{"compound": "Ba3Sc2HfO9", "space_group": "P-3m1", "system": "neutral Hf-on-Sc antisite, 30-atom cell", "method": "GAM", "near-Fermi-level density of states (DOS, window half-width ≈ 0.4 eV) [states/eV per atom]": 0.742}
{"compound": "AgAlSiSe4", "space_group": "I-4", "system": "substitutional mercury impurity at the silver site (Hg_Ag), 1 out of 5", "method": "HSE", "remark": "doubtful: it includes the strain energy of another functional's geometry", "substitution energy [eV]": 1.49}
{"compound": "CrRh2Sn", "space_group": "I4/mmm", "system": "neutral Cr vacancy, 32-atom cell", "method": "GGA-PBEsol", "spin polarization around the Fermi energy [%]": 8.31, "net spin magnetic moment per cell [μB]": 2.59, "maximum local spin moment [μB]": 2.637}
{"compound": "TaNb7", "space_group": "I4/mmm", "system": "neutral vacant tantalum site (Va_Ta), 32-atom supercell", "method": "r2SCAN+rVV10+SOC", "near-Fermi-level density of states (DOS, window half-width ≈ 0.4 eV) [states/eV per atom]": 1.323}
{"compound": "Co2WSi2", "space_group": "I4/mmm", "system": "substitutional niobium impurity at the tungsten site (Nb_W), 1 out of 5", "method": "r2SCAN+rVV10+SOC", "remark": "doubtful: it includes the strain energy of another functional's geometry", "substitution energy [eV]": -2.32}
{"compound": "BaSr2Ga2Si2", "space_group": "Immm", "method": "r²SCAN", "V/N [Å^3/atom]": 28.2}
{"compound": "MoP2", "space_group": "Cmc2_1", "system": "substitutional chromium impurity at the molybdenum site (Cr_Mo), 1 out of 12", "method": "SOGGA", "near-Fermi-level density of states (DOS, window half-width ≈ 0.4 eV) [states/eV per atom]": 0.185}
{"compound": "MgBi4O8", "space_group": "P-1", "system": "neutral vacant bismuth site (Va_Bi) (site 1 of 3), 26-atom supercell, referenced to the pure elements", "method": "GGA-PBEsol", "formation energy [eV]": 5.68}
{"compound": "BaAg2In2", "space_group": "P4/nmm", "system": "(100) surface, 7.2 Å film", "method": "PET-OMAD-S (machine-learned potential)", "remark": "doubtful: the cells may differ in a second way, such as a distortion that only some of them made, so their differences needn't come from the stated change", "surface energy σ [J/m^2]": 0.64}
{"compound": "Hf5N4", "space_group": "I4/m", "method": "GGA-PBEsol", "near-Fermi-level density of states (DOS, window half-width ≈ 0.2 eV) [states/eV per atom]": 0.438}
{"compound": "VGeO4", "space_group": "I-4", "system": "neutral Ge interstitial, 30-atom cell", "method": "B1WC", "remark": "doubtful", "calculated largest energy gap near the Fermi level [eV]": 1.886}
{"compound": "La2In(0 0 1) surface", "space_group": "Pnma", "system": "d_slab = 19.5 Å", "method": "r²SCAN", "work function [eV]": 3.22}